With SG4, we obtain for MgBeSnPbP4 (Aem2) a volume of 22 Å³/atom.